* BiSbAs (Cm): r²SCAN+rVV10 n(Sb 5p) per atom summed over filled states 3.2, occupied Sb 5p band centre relative to EF -3.42 eV, n(As 4s) per atom summed over filled states 1.8, occupied As 4s band centre relative to EF -10.86 eV, n(As 4p) per atom summed over filled states 3.5, occupied As 4p band centre relative to EF -3.06 eV
* BaCa2AgF8 (P-1): HSE06 hybrid DFT theoretical minimum direct band gap 3.18 eV
* Zr2TiPd4P4 (Pm): r2SCAN meta-GGA ρλ figure of merit along the worst transport axis 228 ×10⁻¹⁶ Ω m²
* CaRh3Si2 (Imma): r2SCAN meta-GGA electronic density of states at the Fermi level N(EF) 0.34 per eV per atom
* ordered BaGa1.5Al0.5 (Fmmm): r2SCAN meta-GGA intensity reflection coefficient at 450 nm 45 %, intensity reflection coefficient at 550 nm 31 %, intensity reflection coefficient at 633 nm 27 %, intensity reflection coefficient at 650 nm 34 %
* ScHf2Cu4Ge4 (Immm): r2SCAN meta-GGA average interband ε₂ between 800 and 2500 nm 24
* Y3Ru3Ga (Cmcm), 99Ru Mössbauer effect: r2SCAN meta-GGA mean isomer shift δ with respect to metallic ruthenium 0.14 mm/s
* C8H6AgN3O2 (P21/c): r²SCAN+rVV10 compression modulus 18 GPa
* ordered YbGe0.75Si0.25 (Pmm2): r2SCAN meta-GGA average Bader volume of Yb 17.7 Å^3, average Bader volume of Ge 27.9 Å^3, average Bader volume of Si 27.0 Å^3
* Nd2InGe2 (P4/mbm): r2SCAN meta-GGA smallest germanium–germanium separation d_min 2.51 Å, minimum indium–germanium bond distance d_min 3.02 Å, minimum neodymium–germanium bond distance d_min 3.07 Å
* Ca6Sb3O2 (I4/mmm): r²SCAN+rVV10 minimum calcium–oxygen bond distance d_min 2.27 Å, minimum calcium–antimony bond distance d_min 3.18 Å
* Na2Pt(BO3)2 (R-3): r2SCAN meta-GGA B NQCC (absolute value) 2.74 MHz, frequency of the uppermost B NQR line 1.37 MHz, EFG Vzz (O) 11.5 ×10²¹ V/m², ηQ(O) 0.72, O NQCC (absolute value) 7.11 MHz, frequency of the uppermost O NQR line 1.97 MHz
* K2UBr2Cl4 (C2/m): r²SCAN+U effective mass of holes at 18° to the bc-plane normal 18 mₑ, hole effective mass along b 19 mₑ
* Ba2La3Ti3NbO15 (P3c1): r2SCAN meta-GGA in-plane (ab) hole effective mass 2.0 mₑ
* β-YF3-type ytterbium fluoride: r2SCAN meta-GGA average Bader volume of Yb 11.3 Å^3, average Bader volume of F 12.0 Å^3
* RhIrGa2 (P4/mmm): r2SCAN meta-GGA ρλ figure of merit along the worst transport axis 16.2 ×10⁻¹⁶ Ω m²